Computed values

Compound; Symmetry; Case; Theory; Remark; Result; observed
gas-phase reaction of Ni(CO)3 with H2O giving the oxidative-addition product NiH(OH)(CO)3; -; -; ωB97X-D3(BJ); -; "ΔS_rxn at 298 K and 1 bar -124.8 J/(mol K); ΣZPE(products) − ΣZPE(reactants) -0.9 kJ mol⁻¹"; -
tetragonal CdHf2; #139; -; PBEsol; -; "unit-cell parameter a 3.042 Å; lattice parameter c 13.577 Å"; a = 3.27, c = 11.88 Å (MoSi2 type)
rutile germania; -; V(O), charge +1, spin 1/2, about C2v symmetry, nucleus: Ge with 6 O at 1.87 to 1.95 Å, 3.41 Å from the atom with the most spin; r2SCAN on HSE06 geometries; "this charge is never the stable one; the isotropic part lacks core polarization"; "isotropic ⁷³Ge hyperfine constant -38.5 MHz; ⁷³Ge anisotropic hf coupling A_aniso (A∥ = A_iso + 2A_aniso) -1.32 MHz"; -
Co; Fm-3m; free-standing 1.73 nm thick (100) film, 10 atomic layers, 300 K, current along [001]; PBEsol; not checked against measurements; "G_ball/W 33.8 G₀/nm; G_ballistic/A 1.51 ×10¹⁵ S/m²; bulk-normalized ballistic conductance per area 0.867; (σ/τ)/(σ/τ)_bulk at equal constant τ 0.847; G↑/(G↑ + G↓) in the ballistic limit (↑ = majority spin) 33 %"; -
clean tungsten (110) surface; -; "tricarbonyl(cycloheptatriene)molybdenum adsorbed on a full inhibitor layer of (dimethylamino)trimethylsilane (bound by SiMe3(NMe2) → SiC5H14N* + ½ H2; 2.0 per nm²), in-plane cell area 1.48 nm², pressure of the gas 10 Pa"; transition-state theory on rev-vdW-DF2//r2SCAN+rVV10; "not checked against measurements; with estimated vibrations"; log10 of the equilibrium fractional coverage by the intact molecule at 250 °C, ignoring reactions -9.7; -
In-Zn-O in the amorphous phase (In:Zn at. ratio 1:5); -; O atom (bonded to 1 In and 3 Zn at 1.97 to 2.17 Å), no defects, quench #1; r2SCAN with semicore states; "such values missed their lab check; a learned potential made the glass"; ¹⁷O quadrupolar coupling constant C_Q -1.75 MHz; -
freestanding HfO2 membrane with (100) faces and 8 cation layers, derived from the tetragonal P42/nmc polymorph; -; indexed in a 3.6 × 3.6 × 5.2 Å basis, double-sided H2O adsorption, 5 per side per 37 Å² cell; PBEsol on r2SCAN+rVV10 geometries; not checked against measurements; E(parent bulk) − E(monoclinic P21/c bulk) 134.8 meV per cation; -
Ag at the coincidence interface of Cu(111) with Si-terminated 3C-SiC(111); -; one solute atom per 0.72 nm², matched at 13:9 surface cells, rotated by 13.9°, SiC strained by -1.4% and -1.4%; r2SCAN; "this method missed its lab check; an idealized interface, with no sites tried inside the SiC; the conductor would break within itself first"; "change in ideal work of separation per segregant atom, Rice-Wang thermodynamic model, segregant on the Cu fracture surface (negative if embrittling) -0.49 eV; change in ideal work of separation per area, solute remaining on the Cu surface -0.11 J/m^2"; -
self-supporting (100)-cut sheet of tetragonal anatase (I41/amd) TiO2 made up of 8 layers of cations; -; 2×1 slab, 4 NH replacing as many O per surface per 72 Å² cell; PBEsol on r2SCAN+rVV10 geometries; not checked against measurements; "surface energy per unit area (mean of both faces, relative to the crystal and free NH3 and H2O at 0 K) 1.47 J/m^2; reaction energy relative to the bare film per O replaced by NH, with NH3 consumed and H2O released (negative if favorable) 0.872 eV"; -
a 2-atom Al cluster on a free monolayer of MoS2, with one top S in 16 missing; -; lowest flat-lying form; r2SCAN+rVV10; the flat form isn't level; "minimum Al-Al interatomic distance in the cluster 2.51 Å; shortest distance to a surface S atom 2.34 Å; qB(cluster) 2.21 e; Hirshfeld net spin population N↑ − N↓ of the cluster 0.0 μ_B; cluster adhesion energy referenced to the unrelaxed gas-phase cluster in its supported shape (positive means bound) 4.54 eV"; -
Si(100)-(2×1) with F-saturated dimers (1 F on each dimer Si); -; one impact of a neutral 5 eV Cl atom, incident along the normal, on a line that passes 1.31 Å from Si 2.5 Å below the top and 0.63 Å from Si 3.9 Å below the top, slab at 0 K, depths below the host's highest atom, negative above it; r2SCAN molecular dynamics; "the total energy wasn't well conserved; one trajectory, not a mean"; "ΔE_pot(t = 1.3 fs) -0.12 eV; ΔE_pot(t = 13.2 fs) -0.07 eV; ΔE_pot(t = 25.3 fs) 0.10 eV; ΔE_pot(t = 37.6 fs) 0.20 eV; ΔE_pot(t = 50.1 fs) -0.08 eV; ΔE_pot(t = 62.2 fs) -1.02 eV"; -
polar dissociation of an isolated HCNH molecule to HNC⁺ and H⁻ by electron impact; -; parent molecule: iminomethyl radical; B2GP-PLYP-D3(BJ)//ωB97X-D3(BJ); not checked against measurements; 0 K thermochemical limit for the reaction 12.89 eV; -
thermal ALD of Ru on Ru(0001) from Ru(PhEt)(chd), then H2; -; doses: 10 Pa for 2 s then 100 Pa for 10 s, with 5 s purges, PhEt: ethylbenzene, chd: 1,3-cyclohexadiene; a mean-field microkinetic model on rev-vdW-DF2 (worse than guessing on published processes); "this model missed its lab check; the model has no sink for the precursor's carbon, so any that stays limits growth; by-products leave only because the model's crowding weakens their binding; self-limited growth, with solid C favoured"; net Ru growth per cycle at 400 °C 0.39 atoms/nm²; -
α-cristobalite SiO2(101) slab terminated by 4.9 single Si–OH groups per nm² of surface; -; "etch step (*CH2)(*O)2SiF + HF(g) + NH3(g) → (*CH2)(*O)SiF2 + *OH + NH3(g) (HF breaking the Si-O back bond, with NH3 as the proton's relay; CH2 in place of one of the site's O neighbours), A_cell = 1.63 nm²"; HSE06-D3(BJ)//r2SCAN+rVV10 with a CCSD(T) cluster correction; not checked against measurements; "E(separated products) − E(separated reactants) 0.28 eV; reaction energy before product desorption (relative to isolated reactants) -0.27 eV"; -
gaseous CuCp(CO)⁺; -; doublet, cation of: carbonyl(cyclopentadienyl)copper; ωB97X-D3(BJ); -; "shortest centre–ligand Cu–C bond distance 1.907 Å; maximum Cu–C distance (central atom to ligand) 2.284 Å; C–Cu–Cp(centroid) angle 173 deg"; -
Cr interstitial within a freestanding 2H-MoTe2 monolayer; -; -; HSE06; such values missed their lab check; "acceptor ionization energy (-/0) 1.21 eV; charge-state transition level (-/0) under the CBM 0.36 eV; vacuum-referenced (0/-1) charge transition level -4.01 eV"; -